DFT results

We ran r²SCAN on BaSrBiO4 (No. 107) and found that its NN Bi–O separation is 2.16 Å, its NN Sr–O separation is 2.41 Å and its NN Ba–O separation is 2.44 Å.
When CaFeSiO4·H2O (No. 9) is calculated with r2SCAN+U, the average electron effective mass is 0.74 m_e.
We ran r²SCAN on FeCu2Zn8 (No. 12) and found that its partial DOS of Fe 3d states at E_F per eV and Fe atom is 0.66, its partial DOS of Cu 3d states at E_F per eV and Cu atom is 0.055 and its partial DOS of Zn 3d states at E_F per eV and Zn atom is 0.006.
We ran r²SCAN on Ni2NbAl (P63/mmc) and found that its Nb quadrupolar coupling constant C_Q (absolute value) is 79.9 MHz, its max. NQR freq. (Nb) is 13.3 MHz, its V_zz(Al) is 4.15 ×10²¹ V/m², its asymmetry parameter η of the Al EFG tensor is 0.00, its Al quadrupolar coupling constant C_Q (absolute value) is 14.7 MHz and its max. NQR freq. (Al) is 4.41 MHz.